Calculated properties

amorphous Ga-Zn oxide (Ga:Zn = 1:2), O atom (neighbours Ga at 1.84 Å (which has 4 O), Ga at 1.88 Å (4 O), Zn at 1.95 Å (4 O)), defect-free, quenched sample 4, 1 eV broadening, energy scale calibrated to ZnO's measured peak; r2SCAN with a full core hole (remark: such values missed their lab check; a learned potential made the glass); onset of the O K-edge absorption (where the cross-section reaches 0.25 Mb): 532.77 eV; centroid of the O K-edge absorption (over 528 to 548 eV): 538.50 eV; peak energy of the O K-edge absorption (the only peak): 535.1 eV
amorphous In-Ga oxide (In:Ga = 1:5), O atom (neighbours Ga at 1.83 Å (which has 4 O), Ga at 1.84 Å (4 O), Ga at 1.95 Å (5 O)), defect-free, quenched sample 7, 1 eV broadening, energy scale calibrated to ZnO's measured peak; r2SCAN with a full core hole (remark: such values missed their lab check; a learned potential made the glass); onset of the O K-edge absorption (where the cross-section reaches 0.25 Mb): 532.89 eV; centroid of the O K-edge absorption (over 528 to 548 eV): 539.20 eV; peak energy of the O K-edge absorption (1st of 4 peaks): 534.5 eV; peak energy of the O K-edge absorption (2nd of 4 peaks): 537.7 eV; peak energy of the O K-edge absorption (3rd of 4 peaks): 539.7 eV; peak energy of the O K-edge absorption (4th of 4 peaks): 544.6 eV
amorphous indium-zinc oxide (2:1 In:Zn), O atom (of a hydroxyl; neighbours In at 2.25 Å (which has 6 O), In at 2.29 Å (6 O), In at 2.30 Å (6 O); H at 0.983 Å; 0.98 Å from the defect) at interstitial H (charge +1; as a hydroxyl; nearest metals Zn at 2.4 Å, In at 2.5 Å, In at 2.6 Å, In at 2.7 Å and Zn at 2.8 Å), 1 eV broadening, energy scale calibrated to ZnO's measured peak; r2SCAN with a full core hole (remark: such values missed their lab check; a learned potential made the glass); onset of the O K-edge absorption (where the cross-section reaches 0.25 Mb): 533.55 eV; centroid of the O K-edge absorption (over 528 to 548 eV): 538.95 eV; peak energy of the O K-edge absorption (1st of 3 peaks): 535.3 eV; peak energy of the O K-edge absorption (2nd of 3 peaks): 537.5 eV; peak energy of the O K-edge absorption (3rd of 3 peaks): 544.6 eV
amorphous In-Ga oxide (In:Ga = 1:1), O atom (neighbours In at 2.04 Å (which has 5 O), In at 2.10 Å (6 O), In at 2.11 Å (6 O)), defect-free, quenched sample 5, 1 eV broadening, energy scale calibrated to ZnO's measured peak; r2SCAN with half a core hole (remark: such values missed their lab check; a learned potential made the glass); onset of the O K-edge absorption (where the cross-section reaches 0.25 Mb): 531.48 eV; centroid of the O K-edge absorption (over 528 to 548 eV): 538.61 eV; peak energy of the O K-edge absorption (1st of 2 peaks): 533.1 eV; peak energy of the O K-edge absorption (2nd of 2 peaks): 538.2 eV
low-density amorphous InGaZnO4 (5.53 g/cm³), O atom (neighbours Ga at 1.83 Å (which has 5 O), In at 2.12 Å (6 O), In at 2.13 Å (5 O)), defect-free, quenched sample 6, 1 eV broadening, energy scale calibrated to ZnO's measured peak; r2SCAN with a full core hole (remark: such values missed their lab check; a learned potential made the glass); onset of the O K-edge absorption (where the cross-section reaches 0.25 Mb): 531.99 eV; centroid of the O K-edge absorption (over 528 to 548 eV): 538.52 eV; peak energy of the O K-edge absorption (1st of 2 peaks): 534.7 eV; peak energy of the O K-edge absorption (2nd of 2 peaks): 538.3 eV
amorphous oxide with a metal composition of In:Ga:Zn = 2:1:1, O atom (neighbours Ga at 1.82 Å (which has 4 O), In at 2.13 Å (6 O), In at 2.31 Å (5 O); 2.36 Å from the defect) at an O vacancy (charge 0; the missing O was bonded to 2 Ga and 1 Zn; nearest metals Ga at 1.4 Å, Ga at 1.5 Å, Zn at 2.1 Å, Ga at 2.8 Å and Ga at 3.7 Å), 1 eV broadening, energy scale calibrated to ZnO's measured peak; r2SCAN with a full core hole (remark: such values missed their lab check; a learned potential made the glass); onset of the O K-edge absorption (where the cross-section reaches 0.25 Mb): 531.97 eV; centroid of the O K-edge absorption (over 528 to 548 eV): 538.38 eV; peak energy of the O K-edge absorption (the only peak): 534.2 eV
amorphous In-Ga oxide (In:Ga = 1:2), O atom (neighbours Ga at 1.89 Å (which has 5 O), Ga at 2.07 Å (5 O), In at 2.09 Å (5 O), In at 2.22 Å (6 O); 3.97 Å from the defect) at an O vacancy (charge +2; the missing O was bonded to 2 In and 1 Ga; nearest metals Ga at 2.1 Å, In at 2.4 Å, In at 2.7 Å, Ga at 3.0 Å and Ga at 3.4 Å), 1 eV broadening, energy scale calibrated to ZnO's measured peak; LAK with a full core hole on r2SCAN geometries (remark: such values missed their lab check; a learned potential made the glass); onset of the O K-edge absorption (where the cross-section reaches 0.25 Mb): 531.93 eV; centroid of the O K-edge absorption (over 528 to 548 eV): 539.15 eV; peak energy of the O K-edge absorption (1st of 4 peaks): 534.5 eV; peak energy of the O K-edge absorption (2nd of 4 peaks): 539.8 eV; peak energy of the O K-edge absorption (3rd of 4 peaks): 541.7 eV; peak energy of the O K-edge absorption (4th of 4 peaks): 546.7 eV